First-principles data

Formula & Symmetry & Functional & Remark & Result & experiment \\
\hline
MgCd(SCN)$_{4}$ & I-4 & HSE06, on the structure from r²SCAN & - & electronic permittivity in HSE06 3.01 & - \\
BaMnAsF & P4/nmm & DFT-r2SCAN & - & density-of-states mass of the electrons 5.53 mₑ; electron mass in the lightest direction 1.98 mₑ; electron mass in the heaviest direction 13.31 mₑ; electrons' distance to the next band at their edge 0.00 eV; density-of-states mass of the holes 3.40 mₑ; hole mass in the lightest direction 0.48 mₑ & - \\
layered LCO & - & DD-r²SCANH & - & theoretical band gap 4.42 eV & - \\
RbNaZnTe$_{2}$ & C2/c & r²SCAN+rVV10 & - & volume 34.6 Å³/atom & - \\
MgSn(BO3)2 & R-3 & DFT-HSE06 & - & theoretical least direct gap 5.93 eV & - \\
LiMoN$_{2}$ & R3m & DFT-r2SCAN & - & density 5.63 g/cm³; states at Fermi level 0.603 per eV per atom & - \\
LaCuTe$_{2}$ & P3m1 & r²SCAN, of the electrons alone, at long wavelengths & - & birefringence 0.005; refractive index 3.241 & - \\
LiCrS$_{2}$ & P-3m1 & DFT-HSE06 & - & theoretical least direct gap 2.54 eV & - \\
YPdZn & Pnma & r²SCAN, from the optical spectrum & - & plasma energy of the free electrons 4.10 eV & - \\
BiMgO(BO$_{3}$) & Pnma & r²SCAN+rVV10 & - & energy of formation -2.31 eV/atom & - \\
K$_{4}$Ca$_{3}$(CO$_{3}$)$_{5}$ & P-62m & DFT-r2SCAN & - & theoretical band gap 5.33 eV & - \\
MgZrO$_{3}$ & R3c & DFT-r2SCAN & - & electronic permittivity by r2SCAN 4.02 & - \\
KPd2Si2 & I4/mmm & DFT-PBE & - & density 5.32 g/cm³; energy above competing phases 121 meV/atom; cohesive energy 3.84 eV/atom; states at Fermi level 0.44 per eV per atom & - \\
Li4NBr & R-3m & DFT-r2SCAN & - & density 2.45 g/cm³; energy above competing phases 12 meV/atom & - \\
VReO$_{6}$ & P1 & DFT-r2SCAN & without LO-TO splitting & top optical phonon 996 cm-1 & - \\
VIrSn$_{4}$ & I4/mcm & DFT-PBEsol & - & energy of formation -0.07 eV/atom & - \\
Li3AlAs2 & Ibam & DFT-r2SCAN & - & energy of formation -0.76 eV/atom & - \\
BaAuSF & P4/nmm & r²SCAN+rVV10 & - & density 7.82 g/cm³; energy above competing phases 174 meV/atom; cohesive energy 4.62 eV/atom & - \\
AgCuTeBr6 & R3 & r²SCAN+D4 & - & volume 29.3 Å³/atom & - \\
BaBiPo$_{2}$Te & P4/nmm & rev-vdW-DF2 & - & net moment 0.00 μB/atom & - \\
CsCo$_{2}$TaSe$_{6}$ & P-31m & DFT-r2SCAN & - & volume 28.0 Å³/atom & - \\
CuSe & P63mc & DFT-r2SCAN & - & net moment 0.00 μB/atom & - \\
Hg$_{3}$Ta$_{2}$O$_{2}$F$_{8}$ & P-1 & r²SCAN+rVV10 with independent particles and HSE06's gap, where absorption reaches 1 per μm & by direct transitions alone, 0.03 eV above the indirect gap & photon energy at which absorption reaches 1 per μm 2.24 eV & - \\
Zr$_{3}$AsSe$_{3}$ & Cm & DFT-r2SCAN & - & root-mean-square Fermi velocity 3.91 10⁵ m/s; ratio of the highest to the lowest plasma frequency 1.39 & - \\
ThBi & Cmcm & DFT-r2SCAN & - & volume 33.1 Å³/atom & - \\
Hf2BBi & P63/mmc & DFT-r2SCAN & - & energy of formation -0.56 eV/atom & - \\
NaGaTe2 & I4/mcm & DFT-HSE06 & - & theoretical band gap 0.86 eV & - \\
Au$_{3}$ScCl$_{6}$ & P312 & r²SCAN+rVV10 & - & net moment 0.00 μB/atom & - \\
KNiC2 & P4/mmm & r²SCAN+rVV10 & - & theoretical band gap 0.55 eV & - \\
CsGaI4 & I41/a & r²SCAN+rVV10 & - & volume 46.9 Å³/atom & - \\
PbCl$_{2}$ & P-62m & r²SCAN+rVV10 & - & theoretical least direct gap 3.21 eV & PbCl2 (orthorhombic, Pnma): band gap 4.88 eV (298 K) \\
Nb3N4 & Amm2 & DFT-PBEsol & - & density 7.74 g/cm³; states at Fermi level 0.26 per eV per atom & - \\